First-principles data

Compound; Case; Theory; Remark; Result
clean (110) facet of W; "dimethylbis(methylcyclopentadienyl)hafnium adsorbed on a full inhibitor layer of (dimethylamino)trimethylsilane (bound by SiMe3(NMe2) → SiC5H14N* + ½ H2; 2.0 per nm²), less one molecule per cell,, 1.48 nm² cell"; transition-state theory on r²SCAN+rVV10; "not checked against measurements; with estimated vibrations"; "Arrhenius activation energy of molecular desorption (250 °C) 2.23 eV; log10 of the prefactor of molecular desorption in s⁻¹ (250 °C) 20.1; log10 of the rate constant of molecular desorption in s⁻¹ (150 °C) -6.4; log10 of the rate constant of molecular desorption in s⁻¹ (250 °C) -1.3; log10 of the rate constant of molecular desorption in s⁻¹ (350 °C) 2.1"
clean (0001) facet of Ru; "bis(cyclopentadienyl)cobalt adsorbed on a full inhibitor layer of (dimethylamino)trimethylsilane (bound by SiMe3(NMe2) → SiC5H14N* + ½ H2; 1.9 per nm²), less one molecule per cell,, 1.57 nm² cell, gas at 10 Pa"; transition-state theory on rev-vdW-DF2//r²SCAN+rVV10; "not checked against measurements; with estimated vibrations"; log10 of the equilibrium fractional coverage by the intact molecule, ignoring reactions (250 °C) -0.4
clean (111) facet of Cu; "reaction [C6H5N]H* + Ru(EtCp)(NC4H4) → [C6H5N]Ru(NC4H4)* + EtCpH (Ru(EtCp)(NC4H4) = (ethylcyclopentadienyl)(pyrrolyl)ruthenium) at a full inhibitor layer of aniline (bound by aniline → C6H6N* + ½ H2; 5.4 per nm²), less one molecule per cell,, 1.48 nm² cell"; r²SCAN+rVV10; "not checked against measurements; a lower path may exist; from a constrained structure, not a true saddle"; "transition-state energy (relative to the separated reactants) 5.31 eV; activation barrier (from the adsorbed state) 5.91 eV"
methylated amorphous SiO2 (a model of SiOCH), with 2.8 Si-CH3 and 1.4 OH per nm²; "reaction O-H* + Ru(acac)2(CO)2 → O-Ru(acac)(CO)2* + Hacac (Ru(acac)2(CO)2 = bis(acetylacetonato)dicarbonylruthenium) at a full inhibitor layer of acetic acid (bound by AcOH + OH* → C2H3O2* + H2O; 0.7 per nm²), 1.45 nm² cell"; r²SCAN+rVV10; "not checked against measurements; from a constrained structure, not a true saddle; one patch of a glass that a learned potential made; the slab may have a lower form; the top may be a constrained point on the way into the layer"; "transition-state energy (relative to the separated reactants) 1.03 eV; shift of the transition-state energy by the inhibitor (inhibited less uninhibited surface, each at its best site) 0.74 eV"
amorphous HfO2 with 6.7 F per nm²; "reaction MoO2Cl2 → MoO2Cl* + Cl* at a full inhibitor layer of (dimethylamino)trimethylsilane (bound by SiMe3(NMe2) + F* → C2H6N* + SiC3H9F; 2.5 per nm²), less one molecule per cell,, 1.19 nm² cell, gas at 10 Pa"; transition-state theory on rev-vdW-DF2//r²SCAN+rVV10; "not checked against measurements; one patch of a glass that a learned potential made; the product can fall back, so it assumes a further step that takes 1 s; the slab has a lower form; with estimated vibrations"; "log10 of the net rate per site in s⁻¹, ignoring competing reactions (250 °C) -7.7; log10 of the net rate per site in s⁻¹, ignoring competing reactions (400 °C) -8.9; log10 of the net rate per site in s⁻¹, ignoring competing reactions (550 °C) -9.7"
ZnO(0001) (wurtzite, hydroxylated, bridging OH 5.6/nm²); "reaction Ru(EtCp)2 → Ru(EtCp)* + EtCp* (Ru(EtCp)2 = bis(ethylcyclopentadienyl)ruthenium) at a full inhibitor layer of aniline (bound by aniline + OH* → C6H6N* + H2O; 4.9 per nm²), less one molecule per cell,, 1.44 nm² cell, gas at 10 Pa"; transition-state theory on r²SCAN+rVV10; "not checked against measurements; a structure isn't fully relaxed; a surface atom is drawn up, over an unknown barrier; from a constrained structure, not a true saddle; the final products' energy is unknown; the polar slab has an unscreened field; with estimated vibrations"; "log10 of the net rate per site in s⁻¹, ignoring competing reactions (150 °C) -97.9; log10 of the net rate per site in s⁻¹, ignoring competing reactions (250 °C) -79.3; log10 of the net rate per site in s⁻¹, ignoring competing reactions (350 °C) -66.7"
hydroxylated hexagonal La2O3(0001) (10.0 OH/nm²); "reaction [C6H6N]* + HfCl4 → Cl* + [C6H6N]HfCl3 at a full inhibitor layer of aniline (bound by aniline + OH* → C6H6N* + H2O; 3.3 per nm²), 1.20 nm² cell"; r²SCAN+rVV10; "not checked against measurements; in the adsorbed product the ligand only bridges to the surface; other bonds change too; the slab has a lower form; the surface has many forms, and lower ones may exist"; reaction energy (from the separated reactants to the adsorbed products) -1.23 eV
TiN (100), bare; "reaction GaCl3 → GaCl2* + Cl* at a full inhibitor layer of butanethiol (bound by BuSH → C4H9S* + ½ H2; 5.6 per nm²), 1.78 nm² cell"; optB88-vdW//r²SCAN+rVV10; "not checked against measurements; other bonds change too; the inhibitors move aside, over an unknown barrier; the reference layer relaxed to a lower form"; reaction energy (from the separated reactants to the adsorbed products) 0.49 eV
a-Si3N4 with an areal density of 4.3 per nm² for NH2 and 4.3 per nm² for NH; bis(N,N'-diisopropylacetamidinato)manganese adsorbed, 2.33 nm² cell; r²SCAN+rVV10; "not checked against measurements; one patch of a glass that a learned potential made; the adsorbed molecule has a nearly broken bond; the slab has a lower form"; molecular adsorption energy (negative if bound) -1.34 eV
Si(100)-(2×1), with one H on each dimer atom, carrying the product of Si-H* + MoCp2H2 → Si-MoH2(C5H5)* + CpH; reaction MoH2(C5H5)* + H2 → MoH3* + CpH, 1.18 nm² cell, gas at 10 Pa; transition-state theory on ωB97M-V//r²SCAN+rVV10; "not checked against measurements; a barrierless path may exist; a higher saddle may lie on the way; the precursor's own reaction is doubtful; the saddle covers only part of the step"; "Arrhenius activation energy of the reaction from the adsorbed state (250 °C) 1.65 eV; log10 of the rate constant of the reaction from the adsorbed state in s⁻¹ (250 °C) -7.5; log10 of the reverse rate constant in s⁻¹ (250 °C) -0.5; log10 of the forward rate per site in s⁻¹, ignoring the reverse reaction (250 °C) -13.9"
Ge(100)-(2×1):H with one H per dimer atom; reaction Ge-H* + SiHCl3 → Ge-Cl* + SiH2Cl2, 1.28 nm² cell, gas at 10 Pa; transition-state theory on optB88-vdW//r²SCAN+rVV10; r2SCAN+rVV10 missed its lab check on sticking probabilities; "Arrhenius activation energy of the reaction from the adsorbed state (250 °C) 1.18 eV; log10 of the rate constant of the reaction from the adsorbed state in s⁻¹ (250 °C) 1.1; log10 of the reverse rate constant in s⁻¹ (250 °C) 1.6; log10 of the reaction probability per collision (250 °C) -12.2"
clean (0001) facet of Co; "H2O adsorbed on a full inhibitor layer of acetylacetone (enol) (bound by Hacac → C5H7O2* + ½ H2; 2.7 per nm²), 1.47 nm² cell"; RPBE//r²SCAN+rVV10; r2SCAN+rVV10 missed its lab check on layers' densities and losses; molecular adsorption energy (negative if bound) 0.07 eV